DFT results

With r2SCAN+rVV10, we obtain for rhombohedral ordered AlTe0.5Se0.5 (R3m) a hole mass (harmonic mean over directions) of 0.362 m_e.
Calculations on monoclinic TaSbO5 (Pm) with BLYP yield a hole mass (harmonic mean over directions) of 2.173 m_e.
With rVV10, we obtain for Pb3SO6 (Cmcm) (remark: doubtful) a hole mass (harmonic mean over directions) of 3.677 m_e.
With WC, we obtain for zincblende AlN (biaxial ε∥ = +2%, (111) plane) a hole mass (harmonic mean over directions) of 0.627 m_e.
Calculations on rhombohedral Sc2O3 (R3m) (+2.4% strain applied along the [11-20] axis) with DFT-PBE yield a hole mass (harmonic mean over directions) of 0.972 m_e, an energy relative to the unstrained cell of 2.697 meV/atom and a uniaxial stress, positive in tension of 2.904 GPa.
Calculations on trigonal Zn3HgS3Se (P3m1) with DFT-PBEsol yield a hole mass (harmonic mean over directions) of 0.296 m_e, a shear modulus (Hill average) of 25.96 GPa, a Young's modulus (Hill average) of 69.13 GPa, an elastic constant C11 of 100.5 GPa and an elastic constant C12 of 51.39 GPa.
Calculations on orthorhombic TaBa2ScO6 (Amm2) with DFT-PBEsol (remark: doubtful) yield a hole mass (harmonic mean over directions) of 1.641 m_e.
With vdW-DF-cx, we obtain for w-BN a hole mass (harmonic mean over directions) of 0.694 m_e.
Calculations on Sr2ZrTiO6 (Pmm2) with DFT-PBEsol (remark: doubtful) yield a hole mass (harmonic mean over directions) of 1.430 m_e.
With DFT (LDA), we obtain for a freestanding sheet of CdF2 a hole mass (harmonic mean over directions) of 1.522 m_e.
With DFT-PBEsol, we obtain for orthorhombic KCO2 (Pbam) (sheared by +4.5% between the [010] and [001] axes) (remark: doubtful) a hole mass (harmonic mean over directions) of 2.949 m_e.
Calculations on cubic ordered AlSb0.25As0.75 (P-43m) with DFT-PBE yield a hole mass (harmonic mean over directions) of 0.192 m_e, a shear modulus (Hill average) of 36.73 GPa, a Young's modulus (Hill average) of 91.94 GPa, an elastic constant C11 of 95.51 GPa and an elastic constant C12 of 44.75 GPa.
Calculations on CsLiZnF4 (P4/mmm) (at 6 GPa) with DFT-PBE yield a hole mass (harmonic mean over directions) of 1.454 m_e.
Calculations on orthorhombic Sn2PbBaO6 (Amm2) with optB88-vdW (remark: doubtful: the gap is so narrow that the bands may be inverted) yield a hole mass (harmonic mean over directions) of 1.716 m_e.
With DFT (LDA), we obtain for trigonal InSc2N3 (P-3m1) (biaxial ε∥ = +2%, (10-10) plane) a hole mass (harmonic mean over directions) of 0.415 m_e.
With PW91, we obtain for a freestanding sheet of GaTe (remark: doubtful) a hole mass (harmonic mean over directions) of 2.219 m_e.
Calculations on GaAl3N4 (Pm) (-3% uniaxial strain along [100]) with PBE+D3(BJ) yield a hole mass (harmonic mean over directions) of 0.640 m_e.
Calculations on monoclinic SnCdO3 (C2/m) (biaxial ε∥ = -1.6%, (100) plane) with DFT-PBEsol (remark: doubtful) yield a hole mass (harmonic mean over directions) of 1.034 m_e.
Calculations on cubic Rh2CoO4 (Fd-3m) (biaxial ε∥ = +2%, (001) plane) with DFT (r2SCAN) (remark: doubtful) yield a hole mass (harmonic mean over directions) of 1.262 m_e and an energy relative to the unstrained cell of 6.288 meV/atom.
Calculations on Ba2SrZr2Nb2O12 (R-3m) with DFT-PBE yield a hole mass (harmonic mean over directions) of 1.403 m_e.
Calculations on La2GeSiO7 (Cm) with optB88-vdW (remark: doubtful) yield a hole mass (harmonic mean over directions) of 3.092 m_e.
With DFT-PBE, we obtain for monoclinic Sb4GaVO10 (Cm) (biaxial ε∥ = -1.6%, (001) plane) (remark: doubtful) a hole mass (harmonic mean over directions) of 2.873 m_e.
Calculations on monoclinic VTa3O10 (Pm) (at p = 6 GPa) with DFT-PBEsol yield a hole mass (harmonic mean over directions) of 1.878 m_e.
Calculations on CdMn2ZnTe4 (R3m) (+0.8% uniaxial strain along [11-20]) with PW91 yield a hole mass (harmonic mean over directions) of 0.204 m_e and a largest spin moment on one atom of 4.716 μB.
With DFT (r2SCAN), we obtain for rhombohedral HfSc2SrO6 (R32) a hole mass (harmonic mean over directions) of 0.867 m_e.
With optB88-vdW, we obtain for ScSiGeNbO8 (I-4m2) a hole mass (harmonic mean over directions) of 3.323 m_e.
Calculations on hexagonal K3Sb (at p = 2 GPa) with vdW-DF2 (remark: doubtful) yield a hole mass (harmonic mean over directions) of 1.163 m_e.
Calculations on trigonal Hf2ZrS4Se2 (P3m1) (biaxial ε∥ = -0.5%, (0001) plane) with r2SCAN+rVV10 yield a hole mass (harmonic mean over directions) of 0.328 m_e.
Calculations on cubic AuCs (Pm-3m) (-1.5% strain applied along the [111] axis) with DFT-PBE yield a hole mass (harmonic mean over directions) of 0.216 m_e, an energy relative to the unstrained cell of 0.657 meV/atom and a uniaxial stress, positive in tension of -0.265 GPa.
Calculations on orthorhombic Al2YN3 (Cmc2_1) (+1% strain applied along the [010] axis) with DFT-PBEsol yield a hole mass (harmonic mean over directions) of 1.333 m_e, an energy relative to the unstrained cell of 0.625 meV/atom and a uniaxial stress, positive in tension of 1.682 GPa.
With WC, we obtain for trigonal YAlO3 (P3m1) a hole mass (harmonic mean over directions) of 1.293 m_e.
Calculations on rhombohedral CdHgCs4Te2 (R-3m) (biaxial ε∥ = +2%, (0001) plane) with DFT-PBE (remark: doubtful) yield a hole mass (harmonic mean over directions) of 0.890 m_e.